Crystal; System; Method; Mean length of its N-Ti bonds to the surface (before the kick) [Å]; pre-kick Bader charge of the kicked N [e]; Mean partial charge from Bader analysis on the titanium attached to it before momentum transfer [e]
bare TiN(100); recoil ejection of N from the surface, kick 50° from the outward normal at a random open azimuth to the N atom, which has 5 N-Ti bonds to the surface and is outermost, 0.71 nm² cell at 0 K; r²SCAN; 2.13; -1.74; 1.76